Simulation summary

dissociation of an isolated CHFCl molecule into CHCl and F⁻ upon capture of a free electron | r2SCAN-D4//ωB97X-D3(BJ) (remark: not checked against measurements; a ground state's spin is unsure) | thermochemical onset at 0 K: 1.70 eV
gas-phase dissociative electron attachment e⁻ + BH3(PMe3) → BH2(PMe3)⁻ + H | ωB97M-V//ωB97X-D3(BJ) (remark: not checked against measurements) | thermochemical onset at 0 K: 4.02 eV
gas-phase oxidative-addition pathway from Ru(CO)3 + CH4 to RuH(CH3)(CO)3 | ωB97M-V//ωB97X-D3(BJ) (remark: this method missed its lab check on transition metals' reaction enthalpies) | heat of reaction ΔH at 298 K: -68.4 kJ mol⁻¹ | Δ_rG(100 °C, 1 bar): -15.6 kJ mol⁻¹ | Δ_rG(200 °C, 1 bar): -1.4 kJ mol⁻¹ | Δ_rG(300 °C, 1 bar): 12.6 kJ mol⁻¹ | Δ_rG(400 °C, 1 bar): 26.3 kJ mol⁻¹
alpha-quartz SiO2 [P3221], Ag on Si's site, in its lowest form at each charge | HSEsol (remark: not checked against measurements) | charge-state transition level (-1/-2) referenced to the VBM: 4.70 eV
the reaction Sc(CH3)Br2* + H* → ScBr2* + CH4* on Al/Sc-terminated Al3Sc(111) | rev-vdW-DF2 (remark: this method puts whole depositions too far uphill) | energy change of the surface reaction, each species adsorbed on its own: 0.08 eV
splitting of chemisorbed SiH2Br into adsorbed SiHBr and a hydrogen adatom on Si-terminated WSi2(112) with the tetragonal structure | harmonic transition-state theory on rev-vdW-DF2 (remark: this method missed its lab check on barriers; the surface itself rearranges) | log₁₀ of the forward rate constant k_f (s⁻¹) at 200 °C: 7.3 | log₁₀ of the forward rate constant k_f (s⁻¹) at 300 °C: 8.1 | log₁₀ of the forward rate constant k_f (s⁻¹) at 400 °C: 8.7 | log10 of the backward rate constant in site⁻¹ s⁻¹ at 300 °C and unit coverages: 4.8
the aqueous equilibrium [Al(OH)(H2O)5]²⁺ ⇌ [Al(OH)2(H2O)3]⁺ + H2O + H⁺ | r2SCAN-D4/SMD//B3LYP-D4 with no outer waters and a literature proton hydration energy (remark: the same calculation in ωB97M-V/SMD missed its lab check; the method's mean absolute error on like measurements is 4.0 log units) | dissociation constant (pKa, 25 °C): 0.9
Lu-substituted wurtzite Al0.67Sc0.33N (8.33% cation-site substitution), stress-free, one quasi-random Al28Sc16Lu4N48 cell, uniform polarization reversal through the layered hexagonal structure | r2SCAN meta-GGA (remark: not checked against measurements) | polarization switching barrier: 83.7 meV per formula unit | energy difference between the reversed and initial states at fixed dopant positions: 3.3 meV per formula unit | spontaneous polarisation along c, taken as half the switched charge: 103.2 μC/cm²
vacuum-separated ZrO2 (011) slab containing 8 cation planes and constructed from the antipolar orthorhombic structure (space group Pbca), indexed on a 10.1 × 5.3 × 5.1 Å cell, with 3 H2O taken up on each face per 74 Å² cell | r2SCAN+rVV10 (remark: not checked against measurements) | tensile (+) or compressive (−) surface stress along the cell's 7.32 Å axis: 1.99 N/m | τ_⊥ (surface stress normal to the 7.32 Å cell edge, tension positive): -0.65 N/m | absolute off-diagonal component of the surface stress tensor, with one axis along the 7.32 Å cell edge: 0.35 N/m
the gas-phase ion-pair formation e⁻ + ReOF3 → ReOF2⁺ + F⁻ + e⁻ | ωB97M-V//ωB97X-D3(BJ) (remark: not checked against measurements; a ground state's spin is unsure) | thermochemical onset at 0 K: 10.40 eV
CH3CH2C adsorbed on Co/Si-terminated CoSi(100) | rev-vdW-DF2 | net Bader charge of the adsorbate: -1.50 e | work function shift on adsorption at 1 adsorbate per 1.17 nm²: -0.42 eV | highest harmonic vibrational frequency of the adsorbate: 3025 cm^-1
gas-phase dissociative ionization e⁻ + Mg(tBu)Cl → Mg(tBu)⁺ + Cl + 2 e⁻ | ωB97M-V//ωB97X-D3(BJ) (remark: not checked against measurements) | thermochemical onset at 0 K: 11.04 eV